Calculated properties

LiH2N (C2/c, No. 15), two-dimensional (2D) nanosheet, 2-layer stack; HSE06+D3; IP 5.19 eV
Ni4CuIn (F-43m, No. 216), neutral interstitial nitrogen atom (N_i), periodic cell with 24 atoms; HSEsol (remark: not the ground state; doubtful); electronic density of states near the Fermi level (within about 0.4 eV) 0.560 states/eV per atom
H2InAsO5 (P-1, No. 2), substitutional cadmium on the indium site (CdIn), sublattice concentration 1/4; GW (G0W0 from r2SCAN); calculated HOMO-LUMO energy gap ΔE_HL 2.831 eV
In2TeSe (P-3m1, No. 164); SevenNet-0+D3(BJ) (machine-learned potential); bulk modulus B_0 29 GPa